{"compound": "La2GeO2S3", "space_group": "Pnma, #62", "method": "r2SCAN meta-GGA", "gap slope with pressure [meV/GPa]": -9.9, "calculated gap slope with log volume [eV]": 0.72, "calculated least direct gap slope with log volume [eV]": -1.13, "hydrostatic bulk modulus [GPa]": 72.8}